{"compound": "Pb8Te", "space_group": "I4/mmm", "method": "optPBE-vdW", "DOS within ~0.2 eV of E_F [states/eV per atom]": 0.606}
{"compound": "BaMgAuZn", "space_group": "R3m", "system": "(11-20) surface, 4.7 Å film", "method": "r²SCAN", "DOS within ~0.2 eV of E_F [states/eV per atom]": 0.623}
{"compound": "VCr2Mn", "space_group": "F-43m", "method": "rMS-RPBEl", "remark": "doubtful", "DOS within ~0.2 eV of E_F [states/eV per atom]": 0.258, "average Fermi velocity [10⁵ m/s]": 3.063, "max. atomic spin moment m_s [μ_B]": 2.663}
{"compound": "Sn₄Rh₃", "system": "thin film exposing the (100) face, ~12 Å thick", "method": "HSE", "remark": "doubtful", "DOS within ~0.2 eV of E_F [states/eV per atom]": 0.339}